Computed values

the reaction Ir(acac)(CO)2* → Ir(CH3C(O)CC(CH3)O)(CO)2* + H* on Ir(111) precovered with 2.5 acac per nm² (1.61 nm² cell, acac: acetylacetonate) was studied in RPBE//rev-vdW-DF2, where its transition-state energy relative to the gas-phase reactant equals 3.72 eV and its change in transition-state energy from the clean surface, with both energies relative to the gas equals 3.15 eV. aqueous-phase HF attack on a GeH(GeH3)2–H cluster representing germanium with cleavage of the Ge–H bond (3 further explicit waters, etchant at 1 mol/L, direct path with no adduct) was studied in ωB97M-V/C-PCM//B3LYP-D4 (remark: this method missed its lab check; ωB97M-V's barriers for Ge and SiGe are far above those from measured etch rates), where its Gibbs free energy barrier at 25 °C (largest rise from the reactants or any preceding minimum) equals 154.7 kJ/mol and its log10 of the Eyring rate constant per bond (s⁻¹) at 25 °C and 1 M etchant equals -14.3. Within HSE, Hg at the Zr position in monoclinic ZrO2 (net spin 0 μB at charge +2 and 1 μB at charge +1) (remark: such values missed their lab check) is found to have a Franck–Condon shift dFC in charge state +2, from the geometry of charge state +1 of 0.95 eV, a dimensionless Huang–Rhys coupling constant S for the defect relaxing in charge state +2 from its charge +1 geometry of 26, an effective vibrational energy ħΩ of the charge +2 state along the +2/+1 configuration coordinate of 30 meV, a Franck–Condon shift dFC in charge state +1, from the geometry of charge state +2 of 1.14 eV, a dimensionless Huang–Rhys coupling constant S for the defect relaxing in charge state +1 from its charge +2 geometry of 35 and an effective vibrational energy ħΩ of the charge +1 state along the +2/+1 configuration coordinate of 27 meV. Within harmonic transition-state theory on r2SCAN+rVV10//rev-vdW-DF2, the reaction ScCl3* → ScCl2* + Cl* on Al/Sc-terminated Al3Sc(111) precovered with 16.4 Al per nm² (1.16 nm² cell) (remark: the same calculation in rev-vdW-DF2 missed its lab check on clean surfaces' barriers; the surface itself rearranges; the barrier may be too high, as the path starts above the reactants' lowest state; the layer rearranges into a lower form than its reference; may be too fast, as any rise to the separated fragments isn't counted) is found to have a log₁₀ of the forward rate constant kf (s⁻¹) at 200 °C of 2.6, a log₁₀ of the forward rate constant kf (s⁻¹) at 300 °C of 4.4 and a log₁₀ of the forward rate constant kf (s⁻¹) at 400 °C of 5.7. BF3 adsorbed on OH-terminated 4H-SiC(0001), with one OH on each top Si atom (coverage 1.02 per nm², intact) was studied in rev-vdW-DF2//r2SCAN+rVV10 (remark: not checked against measurements; an idealized termination), where its energy of adsorption, negative when adsorption is favorable equals -0.40 eV. OH* → H* + O* on N/Ti-terminated TiN(100) was studied in RPBE//rev-vdW-DF2 (remark: not checked against measurements), where its reaction energy at infinite separation of the adsorbed species equals 0.41 eV. a Si dangling bond (back-bonded to two Ge and one O) near the HfO2/SiO2/Si0.75Ge0.25(001) interface with Si0.75Ge0.25 strained to Si (0.4 Å into the Si0.75Ge0.25 from interface 4, the lower (001) face of Si0.75Ge0.25 against SiO2, total charge 0, reaction: Si-H → bare Si + H on a nearby anion) was studied in RPBE (remark: one path at one site in one model; the end is hardly a minimum; the products have a lower arrangement; no saddle lies above both ends; the same calculation in HSE06 missed its lab check), where its energy of the transition state relative to the final state equals 0.00 eV. Bis(ethylcyclopentadienyl)ruthenium adsorbed on a full inhibitor layer of butylphosphonic acid (bound by BuPO3H2 + OH* → PC4H10O3* + H2O; 5.4 per nm²) on amorphous Al2O3 with 7.2 OH/nm² (1.11 nm² cell) was studied in transition-state theory on HSE06-D3(BJ)//r2SCAN+rVV10 (remark: not checked against measurements; one patch of a glass that a learned potential made; the reference layer relaxed to a lower form; the slab has a lower form; with estimated vibrations), where its Arrhenius activation energy for molecular desorption (250 °C) equals 0.62 eV, its log10 of the rate coefficient for molecular desorption in s⁻¹ at 150 °C equals 10.8 and its log10 of the rate coefficient for molecular desorption in s⁻¹ at 250 °C equals 12.2.